Calculated properties

* monoclinic Ga$_{3}$ZnIr$_{2}$Ca$_{2}$ [No. 8]: r2SCAN meta-GGA reflectivity for light of wavelength 450 nm 49 %, reflectivity for light of wavelength 550 nm 56 %, reflectivity for light of wavelength 633 nm 62 %, reflectivity for light of wavelength 650 nm 62 %